DFT results

Cd$_{3}$Nb [#221] by optPBE-vdW -> calculated band gap 0.0 eV